First-principles data

- Ca₄FeN₂NiPt₂ in I4/mmm, biaxially strained by -0.8% in the (001) plane: EV93 electronic DOS in a window of about ±0.2 eV centered on the Fermi energy 0.335 states/eV per atom, spin polarisation of the electronic states near the Fermi level 23.50 %, largest local spin magnetic moment μ_spin 2.179 μB
- Cu₂GaMg in P4/mmm: DFT-PBEsol lowest optical phonon frequency at Γ (imaginary shown as negative) 86.48 1/cm
- Mg₂ScZn in P4mm: DFT-r2SCAN average volume per atom 20.4 Å3/atom
- TaW5Ti2 in I4/mmm: EAM (force field) (remark: without LO-TO splitting) highest phonon wavenumber at q = 0 (without LO–TO splitting) 294 1/cm
- As₂GaIn₃PSb in Cm: PET-OMat-S (machine-learned potential) bulk modulus B_0 49 GPa
- RuY₃Zn₂ in P4/mmm: SevenNet-l3i5 (machine-learned potential) bulk modulus B_0 84 GPa
- AgHS in Aem2: PET-OMat-S+D3(BJ) (machine-learned potential) lowest optical phonon frequency at Γ (imaginary shown as negative) 41.11 1/cm
- AsGe₂Pb₂Sb₃Sr₂ in Cm: DFT-HSE06 calculated energy gap 0.45 eV